Simulation summary

Within RPBE//rev-vdW-DF2, adsorbed Al(acac)Cl2 on the aluminum-terminated (10-11) face of Ni2Al3 (acac: acetylacetonate) (remark: the same calculation in rev-vdW-DF2 missed its lab check on binding energies) is found to have a G_ads (harmonic), 10 Pa, 200 °C of 0.49 eV, a G_ads (harmonic), 10 Pa, 300 °C of 0.80 eV and a G_ads (harmonic), 10 Pa, 400 °C of 1.11 eV.

Within rev-vdW-DF2, SiH2Cl2 on Si-terminated tetragonal WSi2(112) with 4.8 CH3 nm⁻² preadsorbed (cell cross-section 1.24 nm^2) is found to have a Cl-Si bond length of the adsorbed species of 2.06 Å and a d_max(Si-H) within the adsorbate of 1.49 Å.

TiAl (P4/mmm) (L10 structure, in tension along [100], other stresses relaxed) was studied in DFT (r2SCAN) (remark: run without spin, though a magnetic state lies lower at the highest stress; past the first instability in r2SCAN), where its strain perpendicular to both the pulling direction and [010] at 15% axial extension equals -7.8 % and its strain perpendicular to both the pulling direction and [010] at 17.5% axial extension equals -11.2 %.

Within rev-vdW-DF2, H(ads) on RuAl(110), Al/Ru-terminated is found to have a net charge of the adsorbed species by Bader analysis of -0.38 e, a ΔΦ (after minus before adsorption) at one adsorbate per 1.01 nm² of 0.01 eV and a wavenumber of the stiffest harmonic adsorbate mode of 1154 1/cm.

Within DFT (PBEsol), an ordered alloy with V on 1 of 16 Ru sites in Ru (P63/mmc) (neutral Ru15V cell of symmetry P-6m2) is found to have a mean lattice parameter ⟨a⟩ (host-cell basis) of 2.688 Å and an average lattice constant ⟨c⟩ in terms of the host cell of 4.250 Å.

Within DFT (PBEsol), the band of the bend of CH bonded to two C and two Mo (mixed with the bend of CH bonded to two C and Mo; skeletal bend at CH bonded to two C and two Mo; the highest in wavenumber of 3 such; one mode per cell) at the reacting site after the step aniline → NHPh* + H* (aniline dissociates at a bond to H) on bare Mo(110) (1.1 nm² cell) (remark: such values missed their lab check in r2SCAN+rVV10; the product may have lower forms) is found to have a band position (harmonic approximation) of 973 1/cm.

Within HSE06 on r2SCAN geometries, an O atom (bonded to 3 In and 1 Ga; 3.54 Å from the defect) at interstitial H (charge -1; as H on metal; nearest metals In at 1.9 Å, In at 1.9 Å, Ga at 2.6 Å, In at 3.2 Å and Ga at 3.3 Å) in amorphous oxide of In and Ga in the atomic ratio 2:1 (remark: such values missed their lab check; a learned potential made the glass; usually not the lowest form at this charge; includes a lasting rearrangement of the glass) is found to have a ¹⁷O quadrupole coupling C_Q (eQV_zz/h) of -2.71 MHz.

Within rev-vdW-DF2//r2SCAN+rVV10, the etch step (*Si)2SiI2 → the surface without it + SiI2(g) (SiI2 leaving; once the site has reacted with 1 HI) on silicon (100) surface in the 2×1 reconstruction with one hydrogen atom at each end of every dimer (supercell cross-section 1.18 nm²) (remark: r2SCAN+rVV10 missed its lab check on barriers; no saddle was found) is found to have an activation energy E_a of 2.80 eV.